Calculated properties

Compound	Case	Theory	Remark	Arrhenius E$_{a}$ for molecular desorption at 250 °C [eV]	log10(ν$_{des}$ / s⁻¹) for desorption of the intact molecule at 250 °C	Decadic logarithm of the molecular desorption rate constant in s⁻¹ at 150 °C	Decadic logarithm of the molecular desorption rate constant in s⁻¹ at 250 °C	Decadic logarithm of the molecular desorption rate constant in s⁻¹ at 350 °C
Ru(0001) (clean surface)	RuO4 adsorbed on a full inhibitor layer of N,N-dimethylaniline (bound by PhNMe2 → C8H10N* + ½ H2; 1.9 per nm²), 1.57 nm² cell	transition-state theory on r2SCAN+rVV10	not checked against measurements; with estimated vibrations	2.65	17.7	-13.9	-7.9	-3.8